Tl2PBi in I-42d was studied in LDA, where its DOS within ~0.2 eV of E_F equals 0.157 states/eV per atom.
Within AM05+U, Fe2YC2 in I4/mmm (constrained to the LaFe2C2 lattice) is found to have a DOS within ~0.2 eV of E_F of 0.664 states/eV per atom.
Bi2In7 in P-31m was studied in PBEsol (remark: doubtful), where its DOS within ~0.2 eV of E_F equals 0.475 states/eV per atom.
SnTe2 in P63/mmc was studied in r²SCAN+rVV10 (remark: doubtful), where its DOS within ~0.2 eV of E_F equals 0.368 states/eV per atom and its total energy with respect to the pyrite-type structure equals 60.89 meV per atom.
TaSiC2 in Pmm2 was studied in LAK, where its DOS within ~0.2 eV of E_F equals 0.276 states/eV per atom.
Within PBEsol, Pd4Mn3 in C2/m (remark: not the ground state) is found to have a DOS within ~0.2 eV of E_F of 0.613 states/eV per atom, an electron spin polarization in an energy window around E_F of -39.59 %, a Hill shear modulus of 53.68 GPa, a Young's modulus E in the Hill approximation of 143.7 GPa, a largest atomic spin magnetic moment of 3.838 μB and a Hill-averaged Poisson ratio of 0.338.
Within AM05, SrPtTl6 in P4/mmm is found to have a DOS within ~0.2 eV of E_F of 0.385 states/eV per atom.
Within PBEsol, Au4Al5 in P-1 is found to have a DOS within ~0.2 eV of E_F of 0.260 states/eV per atom.
Within LDA, InLi2Ce in Fm-3m is found to have a DOS within ~0.2 eV of E_F of 3.414 states/eV per atom, an average Fermi velocity of 0.474 10⁵ m/s, an electron spin polarization in an energy window around E_F of 88.61 % and a largest atomic spin magnetic moment of 0.819 μB.
InPd2Hf in P4/mmm (uniaxially strained by +1.5% along [100]) was studied in LDA (VWN), where its DOS within ~0.2 eV of E_F equals 0.520 states/eV per atom and its average Fermi velocity equals 4.073 10⁵ m/s.
Within r²SCAN+SOC, In2AgAu2Pt in R3m (at 4.5 GPa) is found to have a DOS within ~0.2 eV of E_F of 0.364 states/eV per atom.
Within PBEsol, Co2Ni3Al4 in Pmmm is found to have a DOS within ~0.2 eV of E_F of 0.968 states/eV per atom, an electron spin polarization in an energy window around E_F of -56.97 % and a largest atomic spin magnetic moment of 1.582 μB.
Within LDA, Ni2PtCo3 in P2/m (uniaxially strained by +2.25% along [010]) is found to have a DOS within ~0.2 eV of E_F of 1.268 states/eV per atom, an electron spin polarization in an energy window around E_F of -70.78 % and a largest atomic spin magnetic moment of 1.674 μB.
Within optB86b-vdW, A15 V3Si in Pm-3n (-0.75% uniaxial strain along [111]) is found to have a DOS within ~0.2 eV of E_F of 1.550 states/eV per atom.
Ni4Fe3Co in P4/mmm (+1.5% shear, axes [100] and [001]) was studied in r2SCAN, where its DOS within ~0.2 eV of E_F equals 0.597 states/eV per atom, its electron spin polarization in an energy window around E_F equals -59.31 % and its largest atomic spin magnetic moment equals 3.026 μB.
A15 IrV3 in Pm-3n was studied in r2SCAN, where its DOS within ~0.2 eV of E_F equals 0.508 states/eV per atom.
SnZnSeTe in Amm2 was studied in r²SCAN+rVV10, where its DOS within ~0.2 eV of E_F equals 0.375 states/eV per atom and its average Fermi velocity equals 6.797 10⁵ m/s.
Mo3V in Fm-3m (at 2.5 GPa) was studied in PBEsol, where its DOS within ~0.2 eV of E_F equals 0.529 states/eV per atom and its average Fermi velocity equals 6.475 10⁵ m/s.
Within r²SCAN+rVV10, Cu3Pt2 in R-3m is found to have a DOS within ~0.2 eV of E_F of 0.425 states/eV per atom.
Within rSCAN, Ga4InP2N2Sb in Cm (at 2.5 GPa) is found to have a DOS within ~0.2 eV of E_F of 0.104 states/eV per atom.
Ta4Pt5Pd in P4/mmm (+4.5% uniaxial strain along [100]) was studied in r²SCAN+rVV10, where its DOS within ~0.2 eV of E_F equals 0.696 states/eV per atom and its uniaxial stress σ (positive in tension) equals 10.05 GPa.
ZrHf2SeTe5 in P3m1 was studied in rev-vdW-DF2, where its DOS within ~0.2 eV of E_F equals 0.280 states/eV per atom.
GaTi3N in Cmcm was studied in r2SCAN, where its DOS within ~0.2 eV of E_F equals 0.556 states/eV per atom, its Hill shear modulus equals 114.8 GPa, its Young's modulus E in the Hill approximation equals 280.3 GPa, its Hill-averaged Poisson ratio equals 0.220, its v_L (polycrystal) equals 7.578 km s⁻¹ and its transverse acoustic velocity v_T in polycrystalline form equals 4.539 km s⁻¹.
Within BEEF-vdW, AlCuPd2 in Fm-3m is found to have a DOS within ~0.2 eV of E_F of 0.423 states/eV per atom and an average Fermi velocity of 7.420 10⁵ m/s.
Within PBEsol, Ir7Co in Fm-3m is found to have a DOS within ~0.2 eV of E_F of 1.151 states/eV per atom, an electron spin polarization in an energy window around E_F of 17.32 %, a Hill shear modulus of 231.3 GPa, a Young's modulus E in the Hill approximation of 569.2 GPa, an elastic modulus C11 of 591.8 GPa and an elastic modulus C12 of 231.6 GPa.
Within BEEF-vdW, LiS in Fm-3m is found to have a DOS within ~0.2 eV of E_F of 1.008 states/eV per atom, an average Fermi velocity of 3.995 10⁵ m/s and a ΔE (vs. P63/mmc phase) of 412.9 meV per atom.
cobalt(II) telluride in I4/m was studied in PBEsol, where its DOS within ~0.2 eV of E_F equals 0.822 states/eV per atom.
ReTi2SSe5 in Cm (constrained to the Mo2ReSSe5 lattice) was studied in vdW-DF, where its DOS within ~0.2 eV of E_F equals 0.781 states/eV per atom.
Within SCAN+rVV10, NbTi4N5 in I4/mmm is found to have a DOS within ~0.2 eV of E_F of 0.407 states/eV per atom.
Within MS-PBEl, Al5PAs4 in R-3m is found to have a DOS within ~0.2 eV of E_F of 0.331 states/eV per atom.
Ti3VTe6 in R-3 was studied in r2SCAN, where its DOS within ~0.2 eV of E_F equals 0.459 states/eV per atom, its electron spin polarization in an energy window around E_F equals 66.91 % and its largest atomic spin magnetic moment equals 2.520 μB.
MoS2 in P63mc was studied in HSE06+D3(BJ), where its DOS within ~0.2 eV of E_F equals 0.255 states/eV per atom.